First-principles data

When e + CF3CF=CHF → CHFCFCF2 + F+ + 2e (dissociative ionization, gas phase) (parent molecule: (Z)-1,2,3,3,3-pentafluoropropene) is calculated with CCSD(T)//ωB97X-D3(BJ), the minimum energy thermochemically required for the reaction at 0 K is 22.43 eV.
When the gas-phase EI fragmentation AsOCl + e⁻ → [AsCl]⁺ + O + 2e⁻ is calculated with PBE0-D3(BJ)//ωB97X-D3(BJ) (remark: not checked against measurements), the minimum energy thermochemically required for the reaction at 0 K is 13.98 eV.
We ran PBE0-D3(BJ)//ωB97X-D3(BJ) on the formation of the WF5⁺/OH⁻ ion pair in electron collisions with free WF5(OH) molecules (remark: not checked against measurements) and found that its minimum energy thermochemically required for the reaction at 0 K is 11.49 eV.
We ran ωB97M-V//ωB97X-D3(BJ) on gas-phase negative ion formation via e⁻ + FeI2 → FeI + I⁻ (remark: not checked against measurements; a ground state's spin is unsure) and found that its minimum energy thermochemically required for the reaction at 0 K is 0.50 eV.
We ran CCSD(T)//ωB97X-D3(BJ) on the gas-phase ion-pair formation e⁻ + GeMe4 → GeMe3⁺ + CH3⁻ + e⁻ (remark: not checked against measurements) and found that its minimum energy thermochemically required for the reaction at 0 K is 9.75 eV.
When the gas-phase dissociative electron attachment e⁻ + VCp2 → VCp + Cp⁻ is calculated with PBE0-D3(BJ)//ωB97X-D3(BJ) (remark: not checked against measurements), the minimum energy thermochemically required for the reaction at 0 K is 3.23 eV.
We ran B2GP-PLYP-D3(BJ)//ωB97X-D3(BJ) on the gas-phase dissociative electron attachment e⁻ + SiCl3(NEt2) → SiCl3⁻ + NEt2 (remark: not checked against measurements) and found that its minimum energy thermochemically required for the reaction at 0 K is 1.33 eV.
We ran CCSD(T)//ωB97X-D3(BJ) on the electron-induced heterolytic cleavage AlCl(OH)2 → Al(OH)2⁺ + Cl⁻ in the gas phase (remark: not checked against measurements; a structure keeps a stray imaginary mode) and found that its minimum energy thermochemically required for the reaction at 0 K is 8.83 eV.
When electron-attachment-induced fragmentation of gaseous Ni(OAc) into OAc⁻ and a neutral nickel atom is calculated with PBE0-D3(BJ)//ωB97X-D3(BJ) (remark: not checked against measurements), the minimum energy thermochemically required for the reaction at 0 K is 0.72 eV.
When the gas-phase dissociative ionization e⁻ + P(NMe2)3 → P(NMe2)2⁺ + NMe2 + 2 e⁻ is calculated with B2GP-PLYP-D3(BJ)//ωB97X-D3(BJ) (remark: not checked against measurements), the minimum energy thermochemically required for the reaction at 0 K is 8.31 eV.
We ran ωB97M-V//ωB97X-D3(BJ) on the gas-phase dissociative electron attachment e⁻ + ZnMe → Zn + CH3⁻ (remark: not checked against measurements) and found that its minimum energy thermochemically required for the reaction at 0 K is 0.59 eV.
We ran ωB97M-V//ωB97X-D3(BJ) on the gas-phase ion-pair formation e⁻ + HfEtCl2 → HfCl2⁻ + C2H5⁺ + e⁻ (remark: not checked against measurements) and found that its minimum energy thermochemically required for the reaction at 0 K is 9.53 eV.
We ran ωB97M-V//ωB97X-D3(BJ) on the gas-phase dissociative electron attachment e⁻ + Ru(iPrCp)2 → Ru(iPrCp) + iPrCp⁻ (remark: not checked against measurements) and found that its minimum energy thermochemically required for the reaction at 0 K is 4.26 eV.
When the gas-phase ion-pair formation e⁻ + MnF2 → MnF⁺ + F⁻ + e⁻ is calculated with r2SCAN-D4//ωB97X-D3(BJ) (remark: not checked against measurements), the minimum energy thermochemically required for the reaction at 0 K is 10.39 eV.
When the gas-phase dissociative electron attachment e⁻ + WCl5(NH2) → WCl4(NH2) + Cl⁻ is calculated with r2SCAN-D4//ωB97X-D3(BJ) (remark: not checked against measurements), the minimum energy thermochemically required for the reaction at 0 K is -1.37 eV.
We ran CCSD(T)//ωB97X-D3(BJ) on the dissociative (e,2e) reaction of gas-phase MoCl2Br3 leading to neutral MoCl2Br2 and the Br⁺ ion (remark: not checked against measurements; some of this molecule's thresholds have a large triples correction) and found that its minimum energy thermochemically required for the reaction at 0 K is 12.93 eV.